## single adsorbed copper atom on (0001)-oriented ruthenium strained 3% in biaxial tension
r²SCAN+rVV10 results
remark: not checked against measurements
lowest hopping diffusion barrier: 0.162 eV

## individual Pt atom on the (111) surface of Cu
PBEsol results
remark: the same calculation in r2SCAN+rVV10 missed its lab check on barriers
lowest hopping diffusion barrier: 0.050 eV